Calculated properties

[HSE06 hybrid DFT] CsSnIF₂ [Pm]: calculated E_g (direct) = 3.61 eV, bandgap calculated with spin–orbit coupling (SOC) = 3.54 eV, calculated lowest direct energy gap with spin–orbit effects = 3.55 eV
[r2SCAN meta-GGA] PdAlPaO₆ [P312]: Al–O nearest-neighbor distance = 1.90 Å, Pd–O nearest-neighbor distance = 1.99 Å, Pa–O nearest-neighbor distance = 2.20 Å
[r2SCAN meta-GGA] CaPd₆Si₄ [P6̄m2]: imaginary part of the interband dielectric function at 3 eV = 11, imaginary part of the interband dielectric function at 5 eV = 7.6
[r2SCAN meta-GGA] Y4PdSn8 [Pmm2]: lightness (L*) = 79, a* coordinate in CIELAB color space = 0.00, b* (CIELAB color) = 2, colour coordinate C* (CIELAB) = 2
[r2SCAN meta-GGA] CaCu₂Sb₂ [P4/nmm]: imaginary part of the interband dielectric function at 3 eV = 18, imaginary part of the interband dielectric function at 5 eV = 6.4
[r2SCAN meta-GGA] NiSi₃P₄ [I4̄2m]: density-of-states mass of conduction electrons = 1.3 m₀, effective density of states in the conduction band at 300 K = 3.6e+19 per cm³, ΔE to next CB = 0.06 eV, hole eff. mass = 0.36 m₀, m*_DOS,h = 0.99 m₀, effective valence band density of states (300 K) = 2.5e+19 per cm³
[r2SCAN meta-GGA] Ca₂IrN₂ [I4/mmm]: Drude plasma frequency = 1.95 eV, rms Fermi velocity ⟨v_F²⟩^(1/2) = 2.48 ×10⁵ m/s, figure of merit ρ_0λ = 33.1 ×10⁻¹⁶ Ω m², ω_p,min = 1.76 eV, largest intraband plasma frequency = 2.28 eV, ρλ product along the best axis = 27.8 ×10⁻¹⁶ Ω m²
[r2SCAN meta-GGA] CaMg₄Ge₂ [P4₂/mnm]: volume per atom = 22 Å3/atom
[r2SCAN+rVV10] La₈Bi₅Sb [I4̄]: Bi 6p electron count per atom (filled states) = 3.6, occupied Bi 6p band centre relative to E_F = -2.51 eV, Sb 5s electron count per atom (filled states) = 1.5, occupied Sb 5s band centre relative to E_F = -9.38 eV, Sb 5p electron count per atom (filled states) = 3.6, occupied Sb 5p band centre relative to E_F = -2.65 eV
[r2SCAN meta-GGA] CaLa₃Ru [Pm3̄m]: lightness (L*) = 77, a* coordinate in CIELAB color space = -3, b* (CIELAB color) = 2, colour coordinate C* (CIELAB) = 4
[r2SCAN meta-GGA] La₃RuSn₂ [Pnma]: DOS at E_F with SOC = 0.69 per eV per atom
[r2SCAN meta-GGA] IrSi₃P₃ [P2₁]: ∂E_g/∂p = 7.2 meV/GPa, calculated volume deformation potential of the band gap a_V = -1.04 eV, calculated direct band gap deformation potential ∂E_g,dir/∂ln V = -1.37 eV, B = 144 GPa
[r2SCAN+rVV10] C₁₅H₁₄INO [P2₁]: conduction-band effective mass = 6.70 m₀
[r2SCAN meta-GGA] Ca₈Ag₂Au [C2/m] (remark: metallic, and in good metals electrons carry most of the heat): Pugh's ratio B/G = 2.98, P-wave velocity V_P = 3.27 km s⁻¹, S-wave velocity V_S = 1.58 km s⁻¹, Debye velocity = 1.77 km s⁻¹, Debye temperature T_D = 162 K, κ_min = 0.34 W/(m K)
[r2SCAN+U+rVV10 shifted to the HSE06 gap] RbNaFe2I8 [P-3]: refractive index n (λ → ∞) = 2.09, ion-clamped dielectric constant = 4.38, real part of the complex refractive index at 589 nm = 2.38, birefringence in the long-wavelength limit = 0.015, 589 nm birefringence = 0.018, photon energy at which the direct absorption coefficient reaches 1 μm⁻¹ = 2.40 eV
[r2SCAN meta-GGA] Y₂Ni₄CuAs₃ [P4̄m2]: σ_abs/V for a small spherical nanoparticle in water at λ = 400–700 nm = 19 μm²/μm³, σ_abs/V for a small spherical nanoparticle in water at λ = 700–1350 nm = 6.9 μm²/μm³
[r2SCAN meta-GGA] EuBi₃V₄O₁₆ [P4̄m2]: Eu 5d electron count per atom (filled states) = 1.1, mean energy of the filled europium 5d states measured from the valence band edge = -2.93 eV, Eu 4f electron count per atom (filled states) = 6.2, mean energy of the filled europium 4f states measured from the valence band edge = -1.00 eV, Bi 6s electron count per atom (filled states) = 1.8, mean energy of the filled bismuth 6s states measured from the valence band edge = -7.54 eV
[r2SCAN meta-GGA] TiMnIr₆ [P4/mmm]: DOS at E_F with SOC = 0.84 per eV per atom, cohesive energy E_c including the spin-orbit interaction = 6.28 eV/atom
[r2SCAN+U] CsKWF₆ [P3̄1c]: width of the fully spin-polarized energy window below the VBM = 3.78 eV, onset of opposite-spin states above the bottom of the conduction band = 0.95 eV
[r2SCAN meta-GGA] ScGa₆Al₂ [P2₁/c]: magnitude of the Al quadrupole coupling constant = 5.39 MHz, highest-frequency Al NQR line = 1.45 MHz
[r2SCAN meta-GGA] Sr2Pd3Ge5 [Ibam]: Drude plasma frequency = 3.43 eV, rms Fermi velocity ⟨v_F²⟩^(1/2) = 4.98 ×10⁵ m/s, figure of merit ρ_0λ = 22.3 ×10⁻¹⁶ Ω m², ω_p,min = 3.11 eV, largest intraband plasma frequency = 3.73 eV, ρλ product along the best axis = 19.1 ×10⁻¹⁶ Ω m²
[r2SCAN meta-GGA] La₈CoNiIr₂ [Cmmm]: λ at the reflectance dip = 450 nm, reflectivity at the dip = 41 %
[r2SCAN+rVV10] Sr₂BiSb₂ [Immm]: DOS at E_F with SOC = 0.33 per eV per atom
[r2SCAN meta-GGA] La2Ni2AsP [P-6m2]: imaginary part of the interband dielectric function at 0.5 eV = 11, imaginary part of the interband dielectric function at 0.75 eV = 9.4, imaginary part of the interband dielectric function at 1 eV = 24, imaginary part of the interband dielectric function at 1.25 eV = 20, imaginary part of the interband dielectric function at 1.5 eV = 15, imaginary part of the interband dielectric function at 2 eV = 17